TaB(010)/TlSbTe$_2$(10$\bar{1}$4) interface
functional: r2SCAN+rVV10
remark: this method failed a lab check: work of separation
work of separation (WoS): 2.80 J m-2

SrSb$_2$O$_6$(11$\bar{2}$0)/InSe(0001) (P$\bar{6}$m2) interface
functional: r2SCAN+rVV10
work of separation (WoS): 0.276 J m-2
d$_{min}$ (film–substrate): 2.86 angstrom
interfacial dipole: 0.282 eV

Pd(100)/WO$_3$(001) interface
functional: r2SCAN+rVV10
remark: this method failed a lab check: work of separation
work of separation (WoS): 0.829 J m-2

Fm-3m Pt(110) on I4/mmm Bi2O2Se(103)
functional: r2SCAN+rVV10
remark: this method failed a lab check: work of separation
work of separation (WoS): 1.95 J m-2

SrSiO$_3$(11$\bar{1}$)/Ca$_3$V$_2$O$_8$(100) interface
functional: r2SCAN+rVV10
work of separation (WoS): 1.32 J m-2
d$_{min}$ (film–substrate): 2.23 angstrom
interfacial dipole: -0.316 eV

Ba$_2$NF(10$\bar{1}$4)/Mg$_2$NF(001) interface
functional: r2SCAN+rVV10
work of separation (WoS): 1.33 J m-2
d$_{min}$ (film–substrate): 2.05 angstrom
interfacial dipole: -1.19 eV

P63/mmc Re(0001) on I-42d CuGaS2(103)
functional: r2SCAN+rVV10
remark: this method failed a lab check: work of separation
work of separation (WoS): 2.34 J m-2

I4/mcm SrS2(100) on Fm-3m SrO(100)
functional: r2SCAN+rVV10
work of separation (WoS): 0.510 J m-2
d$_{min}$ (film–substrate): 2.50 angstrom
interfacial dipole: 1.62 eV

K$_3$AuO(110)/BaTe(100) interface
functional: r2SCAN+rVV10
work of separation (WoS): 0.626 J m-2
d$_{min}$ (film–substrate): 2.43 angstrom
interfacial dipole: -3.45 eV

Ti$_3$SiC$_2$(0001)/WC(10$\bar{1}$1) interface
functional: r2SCAN+rVV10
work of separation (WoS): 4.82 J m-2
d$_{min}$ (film–substrate): 2.34 angstrom
interfacial contact potential: 0.605 eV

Zr$_2$N$_2$S(0001)/hexagonal MoTe$_2$(0001) interface
functional: r2SCAN+rVV10
work of separation (WoS): 0.542 J m-2
d$_{min}$ (film–substrate): 3.30 angstrom
interfacial dipole: 0.621 eV

CaNb$_2$O$_4$(010)/WSe$_2$(0001) interface
functional: r2SCAN+rVV10
work of separation (WoS): 0.730 J m-2
d$_{min}$ (film–substrate): 2.93 angstrom
interfacial dipole: -1.65 eV